Calculated properties

Q: What does optB86b-vdW give for a neutral missing Ga atom (V_Ga) in rhombohedral InGaS3 [R3c, #161] (40-atom cell, from the pure elements) (remark: doubtful: it includes the strain energy of another functional's geometry)?
A: The defect formation energy is 4.44 eV.